According to HSE06 with spin-orbit coupling, rhombohedral SrBi2Se4 [R-3m] has a HSE06 band gap including spin–orbit coupling of 0.52 eV and a signed inversion gap at the HSE06 level (positive if normal, negative if inverted) of 0.52 eV. At the HSE06 with spin-orbit coupling level, trigonal WMo2Fe3Ge3 [P3m1] shows a HSE06 band gap including spin–orbit coupling of 0.61 eV. According to HSE06 with spin-orbit coupling, tetragonal ordered In0.8Ga0.2As [I-4] has a HSE06 band gap including spin–orbit coupling of 0.46 eV and a signed inversion gap at the HSE06 level (positive if normal, negative if inverted) of 0.46 eV.